Task: estimate the r2SCAN result for the (10$\bar{1}$0) surface of hafnium tin boride (Hf$_5$Sn$_3$B) in P6$_3$/mcm (remark: on (10−10), with the saddle 0.52 eV below the gas).
Answer: r2SCAN H$_2$O(g) dissociative chemisorption barrier 0.00 eV

Task: estimate the r2SCAN result for the (2 1 1) surface of LiB$_6$ (lithium hexaboride) in Pm$\bar{3}$m.
Answer: work function Φ 4.95 eV

Task: estimate the r2SCAN+rVV10 result for the (1 0 3) surface of silver zinc indium telluride (AgZn$_2$InTe$_4$) in I$\bar{4}$.
Answer: surface energy γ 0.49 J m-2

Q: What does r2SCAN give for CaZnF4 in I41/a?
A: The enthalpy of formation is -3.41 eV per atom.